Crystal & Symmetry & experimental value & Theory & Formation energy per atom [eV atom⁻¹] \\
\hline
Ba(N3)2 & C2/m & Ba(N3)2 (P21/m): formation enthalpy = -22.3 kJ/mol (298.15 K) & DFT (r2SCAN) & -0.20 \\
RbAu & P63/mmc & - & DFT (r2SCAN) & -0.32 \\
monoclinic K₂Tl₂SiTe₄ & C2/c & - & r2SCAN+rVV10 & -0.61 \\
trigonal SrAs₂O₆ & P3̄1m & - & DFT (r2SCAN) & -1.93 \\
LiBi(CO3)2 & Pmc21 & - & DFT (r2SCAN) & -1.59 \\
AgAuS & Fd-3m & - & r2SCAN+rVV10 & -0.01 \\
monoclinic YZr₃S₆ & C2/m & - & DFT (r2SCAN) & -1.99 \\
Pt3Tl2Pb & P6/mmm & - & DFT (PBE) & -0.05 \\
monoclinic ordered CsGeI₀.₅Br₂.₅ & Pm & - & r2SCAN+rVV10 & -1.18 \\
cubic perovskite SrNbO₃ & Pm3̄m & - & DFT (r2SCAN) & -3.09 \\
trigonal BaPb₂As₂ & P3̄m1 & - & r2SCAN+rVV10 & -0.68 \\
hexagonal NaNbN₂ & P6₃/mmc & - & r2SCAN+rVV10 & -1.02 \\
tetragonal La₂RhIn & P4/mmm & - & r2SCAN+rVV10 & -0.63 \\
cubic BaAuSi & P2₁3 & - & DFT (r2SCAN) & -0.70 \\
cubic Ba₂CdTe & Fm3̄m & - & r2SCAN+rVV10 & -0.93 \\
MnSe & P63/mmc & MnSe (α, Fm-3m): formation enthalpy = -171.5 kJ/mol (298.15 K) & r2SCAN+rVV10 & -0.92 \\
monoclinic Ba₂AcN₂Cl & Cm & - & r2SCAN+rVV10 & -1.55 \\
tetragonal LiBa₂CuH₆ & P4/mmm & - & hybrid DFT (HSE06) & -0.47 \\
tetragonal ZnCN₂ & I4̄m2 & - & hybrid DFT (HSE06) & -0.09 \\
KInI2 & P4/mmm & - & DFT (r2SCAN) & -1.06 \\
orthorhombic ordered Cd₀.₅Zn₀.₅Sb₂ & F222 & - & r2SCAN+rVV10 & -0.01 \\
LiInSe2 & R-3m & - & r2SCAN+rVV10 & -0.99 \\
orthorhombic CaCuIn₂ & Cmcm & - & DFT (r2SCAN) & -0.41 \\
cubic Cs₂AgScCl₆ & Fm3̄m & - & r2SCAN+rVV10 & -2.17 \\